First-principles data

amorphous Y2O3, reaction Y-O + NH3 → Y-NH2 + H-O of one molecule with one Y-O bond, at one 2.44 Å bond picked as typical, with the attacked Y bonded to 6 O, and the leaving O to 4 Y at angles of 100°, 106° and 142° to the bond, with the molecule beside it, before it reacts by r2SCAN+rVV10 (remark: a learned potential made the glass; other bonds change too) => net Bader charge of the yttrium atom under attack 2.20 e, Bader charge on the leaving O atom -1.47 e, Bader charge on the N atom of the molecule -1.50 e, net atomic charge of the transferred H from Bader analysis 0.45 e